{"formula": "o-hafnium(IV) oxide", "sg": "Pca2_1", "case": "Ti(Hf)–Si(Hf), charge +1, spin 1/2, about C1 symmetry, nucleus: Hf with 7 O at 2.08 to 2.25 Å, 3.64 Å from the atom with the most spin", "xc": "HSE", "remark": "a lower, rearranged state exists; the electron may be partly the host's own", "net spin on the atom (in its Voronoi cell) [electrons]": -0.001, "net d spin on the atom (in its PAW sphere) [electrons]": -0.001}
{"formula": "cubic yttrium sesquioxide", "case": "Si(Y)–N(O), charge +4, C1 symmetry, local vibrational mode: the 6th highest of 6, shared by the defect's N and Si", "xc": "r²SCAN", "angle of the motion from a ⟨111⟩ direction (for the defect's N) [degrees]": 14}